DFT (PBEsol) gives AgCuZnSiSe4 (I-4) a lowest optical phonon at the zone centre (negative if imaginary) of 42.11 cm⁻¹, a mean lattice thermal conductivity at 300 K of 1.912 W/(m K), a lattice thermal conductivity across the c axis at 300 K of 1.976 W/(m K), a lattice thermal conductivity along the c axis at 300 K of 1.785 W/(m K) and a mean lattice thermal conductivity at 300 K with a single isotope of each element of 1.924 W/(m K). DFT (r2SCAN) predicts that Al$_{2}$Bi$_{3}$GaH$_{3}$Rb$_{3}$ (R3) (+3% uniaxial strain along [1-100], other dimensions held) has a lowest optical phonon at the zone centre (negative if imaginary) of 46.41 cm⁻¹. DFT (r2SCAN) predicts that SrAuCuSi2 (I-4m2) (-0.8% uniaxial strain along [001]) has a lowest optical phonon at the zone centre (negative if imaginary) of 69.09 cm⁻¹. PET-OMat-S+D3(BJ) (machine-learned potential) predicts that CsHgLiSe$_{2}$ (I$\bar{4}$m2) has a lowest optical phonon at the zone centre (negative if imaginary) of 44.13 cm⁻¹.